initially bare α-Al2O3(0001), after adsorbing 5.1 HF per nm², 1.37 nm² cell by r2SCAN+rVV10 (remark: a rebuilt layer, which a real surface needn't reach) → average Bader charge, before surface modification, on surface Al atoms that receive 1 added F 2.56 e, average Bader charge on surface Al atoms with 1 added F, after surface modification 2.59 e, pre-modification average Al–O back-bond distance (bonds that remain unbroken) at surface Al sites that bind 1 added F 1.764 Å, mean Al–O back-bond length after modification, intact back bonds of surface Al bonded to 1 added F 1.804 Å
NiAl (Pm-3m), W on the Al site by LAK + defect scattering theory (remark: not checked against measurements) → specific residual resistivity (dilute limit) 13.2 μΩ cm per at.%
adsorbate-free Pt(111), Mo atom (in ClMoO2; bonded to 2 O and Cl, and to 2 Pt of the surface) of the adsorbed product of the step MoO2Cl2 → MoO2Cl* + Cl*, coverage 0.94 per nm² by PBEsol ΔSCF on r2SCAN+rVV10 geometries (remark: its lab check passed, but had no case like this; the program warned about the relaxation's electronic state; its calibration, in a metal, may not carry over; the product may have lower forms; less sure for a transition metal in a compound) → binding energy Eb of the molybdenum 3d5/2 level with respect to the Fermi energy after calibration to one experimental line 229.63 eV
a-Si3N4 slab terminated by NH2 (4.3 nm⁻²) and NH (4.3 nm⁻²), reaction [CH2O3S]H* + RuO4 → [CH2O3S]ORuO2(OH)* at a full inhibitor layer of methanesulfonic acid (bound by MeSO3H + NH2* → CH3SO3* + NH3; 3.4 per nm²), less one molecule per cell,, 1.16 nm² cell by HSE06-D3(BJ)//r2SCAN+rVV10 (remark: not checked against measurements; its edge-sharing tetrahedra may be unusually reactive; one patch of a glass that a learned potential made; the slab has a lower form) → energy change of reaction from isolated reactants to adsorbed products -1.78 eV
F-terminated m-HfO2(-111) (18.3 F nm⁻²), ligand transfer F* + NbCl5 → Cl* + NbFCl4, which hands Cl to a top Hf atom (originally bonded to 5 F and 3 O), 1.31 nm² cell by transition-state theory on HSE06-D3(BJ)//r2SCAN+rVV10 (remark: r2SCAN+rVV10 missed its lab check on barriers; a higher saddle may lie on the way; the products lie above the transition state; the starting site has a lower form; the surface is metastable, as it has a lower form) → base-10 logarithm of the forward rate per unoccupied site in s⁻¹, from the gas at 1 Torr, 150 °C 0.9, base-10 logarithm of the forward rate per unoccupied site in s⁻¹, from the gas at 1 Torr, 250 °C 0.6, base-10 logarithm of the forward rate per unoccupied site in s⁻¹, from the gas at 1 Torr, 350 °C 0.4, log10(k/s⁻¹) from the adsorbed state at 150 °C 3.4, log10(k/s⁻¹) from the adsorbed state at 250 °C 5.1, log10(k/s⁻¹) from the adsorbed state at 350 °C 6.2
gas-phase reaction GeMe3(NMe2) → GeHMe3 + MeN=CH2 by ωB97M(2)//PBE0-D3(BJ) (remark: not checked against measurements) → heat of reaction at 298 K (ΔH, negative if exothermic) 106.0 kJ/mol
Ir adatom on free-standing graphene with a hexavacancy (one six-membered ring missing) whose 6 rim atoms are replaced by O by HSE06+rVV10 on r2SCAN+rVV10 geometries (remark: not checked against measurements; assumes that the spin changes freely) → penetration barrier through the sheet from the landing site 1.93 eV
RhF6 + N2H4 → Rh(NH2NH)F5 + HF (gas-phase protonolysis) by ωB97X-D3(BJ) → reacting Rh-F bond length in reactant 1 1.81 Å, Mayer bond index for the Rh-F bond that reacts in the first reactant 0.90, Hirshfeld charge of Rh in the first reactant 1.05 e, length of the hydrogen–nitrogen bond that reacts in the second reactant 1.02 Å, BO_Mayer(H–N) of the reacting bond in reactant 2 0.99
RuH2(PF3)(a) → RuH(PF3)(a) + H(a) on the Ru(0001) facet by optB88-vdW//rev-vdW-DF2 (remark: the same calculation in rev-vdW-DF2 missed its lab check; the barrier may be too low, as DFT didn't follow the whole path) → activation energy (Ea) relative to the adsorbed reactant state 0.09 eV
reaction Fe(CO)5(g) + e⁻ → Fe(CO)4⁺(g) + CO(g) + 2e⁻ by B2GP-PLYP-D3(BJ)//ωB97X-D3(BJ) (remark: this method's mean absolute error is over its lab check's limit; the double hybrid and the other functionals disagree; a ground state's spin is unsure) → reaction threshold energy from thermochemistry at 0 K 10.93 eV
4H-SiC, complex of antisite Si on the C sublattice and B on the C site, 4H polytype, charge +1, C1 symmetry, atom: the defect's B, with 4 Si as neighbours by r2SCAN → Einstein wavenumber ν̃_E in the stiffest direction with the remaining atoms held fixed 794 cm⁻¹, Einstein wavenumber along the intermediate principal axis (all other atoms fixed) 790 cm⁻¹, single-atom vibrational frequency in the softest direction with all other atoms frozen 486 cm⁻¹
amorphous InGaZnO4, Zn atom (bonded to 4 O; to 5 O without the defect; 2.24 Å from the defect) at an O vacancy (charge 0; the missing O was bonded to 1 In and 3 Zn; nearest metals In at 1.5 Å, Zn at 2.0 Å, Zn at 2.1 Å, Zn at 2.2 Å and Ga at 3.9 Å) by LAK on r2SCAN geometries (remark: such values missed their lab check; a learned potential made the glass) → QCC C_Q for Zn-67 -15.9 MHz
CCCC adsorbed on Ni-terminated δ-Ni2Si(100) (axes b < a < c) by rev-vdW-DF2 (remark: this method missed its lab check) → ΔEf [CH4(g)/H2(g) reference] 7.93 eV
gas-phase reaction As(SMe)3 → As(SMe)2 + SMe by PBE0-D3(BJ) → As-S bond distance to the departing ligand in the reactant complex 2.248 Å, summed Wiberg-Mayer bond order to the departing ligand 0.95, relaxed bond stiffness (inverse compliance) of the bond being cleaved 171 N/m, Q_Bader(L), L = leaving ligand, reactant geometry -0.30 e, electronic dissociation energy to frozen fragments 252 kJ/mol
Ge (Fd-3m) with As on 0.781% of the Ge sites (3.4×10²⁰ cm⁻³), periodic array of neutral dopants, at the undoped r2SCAN lattice, no spin-orbit coupling, conduction band edge taken at L by TASK on r2SCAN geometries (remark: not checked against measurements; the Fermi level is uncertain; the sampled k-points may miss some valleys) → Fermi level position above the CBM 0.277 eV
Rh(cod)Cp adsorbed on Rh(111) precovered with 3.8 NH per nm², 1.57 nm² cell, cod: 1,5-cyclooctadiene by rev-vdW-DF2 (remark: this method missed its lab check on clean surfaces; it binds differently on the clean surface) → adsorption energy relative to that on the clean surface (positive = destabilized) 0.54 eV